DFT results

compound & space group & theory & crystallographic density D_x [g/cm3] & energy relative to competing phases [meV per atom] & energy of cohesion [eV per atom] & density of states at the Fermi level [per eV per atom] \\
\hline
ThCu5Sn & Pnma, No. 62 & r²SCAN & 10.01 & 3 & 4.33 & 0.29 \\
GdFe3Al9 & C2/m & r²SCAN & 4.79 & -5 & 4.21 & 0.32 \\